Calculated properties

[r²SCAN+U] Na2SrUF8 (I-4m2, No. 119): n-type DOS effective mass = 29 m₀, conduction band effective density of states Nc at 300 K = 3.9e+21 cm^-3, gap to the next-higher conduction band in the same spin channel = 0.00 eV, E_CBM(opposite spin) − E_CBM = 1.06 eV, density-of-states mass md* for holes = 26 m₀, effective density of states in the valence band at 300 K = 3.3e+21 cm^-3
[r²SCAN+rVV10] Rb3ThNp2S6 (C2/m, No. 12): Fermi-level DOS including spin-orbit effects = 0.50 per eV per atom
[r²SCAN] Y2Ag5Zn12 (R-3m, No. 166): L* value = 80, colour parameter a* = 5, yellowness (b*) = 2, CIE 1976 a,b chroma = 5
[r²SCAN] Ca4Ga2Al (R-3m, No. 166): optical absorption per unit volume of a small spherical particle in water between 400 and 700 nm = 24 μm²/μm³, optical absorption per unit volume of a small spherical particle in water between 700 and 1350 nm = 5.7 μm²/μm³